First-principles data

- one Bi adatom on Cl/Si(100)-(2×1) with Cl–Si–Si–Cl dimers: r2SCAN+rVV10 (remark: the adatom is metastable, as it's lower once it enters or rearranges the surface) distance to the nearest Cl atom (at its lowest site) 3.93 Å, height above the clean surface's outermost atom (at its lowest site) 2.84 Å, Bader charge (at its lowest site) 0.07 e, magnitude of its Hirshfeld spin moment (at its lowest site) 2.81 μB